{"formula": "Hf4AuC2As", "sg": "P-6m2", "xc": "GGA-PBEsol", "intrinsic resistivity at 300 K [micro-ohm cm]": 33}
{"formula": "A15 trivanadium silicide", "sg": "Pm-3n", "case": "[110] axis strained by -3%, remaining dimensions unchanged", "xc": "DFT-LDA", "mean density of states in a window of roughly ±0.2 eV centred on E_F [states/eV per atom]": 1.359, "strain energy per atom [meV/atom]": 8.962, "σ_uniaxial (tensile > 0) [GPa]": -9.300}
{"formula": "K3Na4RbS4", "sg": "I4mm", "case": "under +5.4% shear between [100] and [001]", "xc": "GGA-PBEsol", "strain energy per atom [meV/atom]": 2.886, "shear stress [GPa]": 0.666}
{"formula": "N4TiVW2", "sg": "Amm2", "xc": "PET-OMAD-S (machine-learned potential)", "Hill shear modulus [GPa]": 212.3, "Hill-averaged Young's modulus [GPa]": 524.3, "Hill-averaged Poisson ratio": 0.235, "polycrystalline longitudinal sound velocity [km/s]": 7.320, "polycrystalline transverse sound velocity [km/s]": 4.309, "Debye temperature (elastic) [K]": 671.6}
{"formula": "Mg4ZnSSe4", "sg": "R3m", "xc": "r²SCAN", "theoretical density [g/cc]": 3.416, "mean nearest-neighbour distance [Å]": 2.499, "unit cell dimension a [Å]": 4.121, "cell length c [Å]": 50.61, "avg. NN distance at the Mg site (4 neighbors) [Å]": 2.536}
{"formula": "TiZn2Zr", "sg": "P4/mmm", "case": "constrained to the ScZrZn2 lattice", "xc": "r²SCAN", "mean nearest-neighbour distance [Å]": 2.834, "avg. NN distance at the Ti site (8 neighbors) [Å]": 2.786}
{"formula": "Co2HfSi2", "sg": "I4/mmm", "case": "-2% biaxial strain in the (110) plane", "xc": "HISS", "mean density of states in a window of roughly ±0.2 eV centred on E_F [states/eV per atom]": 0.254, "strain energy per atom [meV/atom]": 16.75, "mean in-plane stress (negative in compression) [GPa]": -10.80}
{"formula": "InNi5", "sg": "Cmmm", "xc": "r²SCAN", "magnetic moment per atom [μB per atom]": 0.4}
{"formula": "MgPd5", "sg": "Cmmm", "case": "pressurized to 1.5 GPa", "xc": "r²SCAN", "remark": "without LO-TO splitting", "highest-frequency Γ mode without LO–TO splitting [cm-1]": 264}
{"formula": "Ge5S2Se6Te2", "sg": "P3m1", "xc": "PET-OMat-S (machine-learned potential)", "remark": "doubtful: it includes the strain energy of another functional's geometry", "formation enthalpy [eV/atom]": -0.1}
{"formula": "CdIrNiPb", "sg": "F-43m", "xc": "HSE", "remark": "without LO-TO splitting", "highest-frequency Γ mode without LO–TO splitting [cm-1]": 154}
{"formula": "Zr2VC3", "sg": "Immm", "xc": "DFT-LDA", "remark": "doubtful: it includes the strain energy of another functional's geometry", "formation enthalpy [eV/atom]": -0.7}
{"formula": "Al3As5Sb2", "sg": "I-4m2", "case": "pressurized to 3 GPa", "xc": "GGA-PBEsol", "wavenumber of the lowest-lying optical phonon at the Brillouin zone centre (negative if imaginary) [cm-1]": -33.03}
{"formula": "BaPb2F6", "sg": "Immm", "case": "at 10 GPa", "xc": "r²SCAN", "ε(0)": 14}
{"formula": "CIn2Mg6", "sg": "P4/mmm", "xc": "r²SCAN", "formation enthalpy [eV/atom]": 0.0}
{"formula": "InSrZn2", "sg": "F-43m", "xc": "PET-OMAD-S (machine-learned potential)", "atomic volume [Å3/atom]": 22}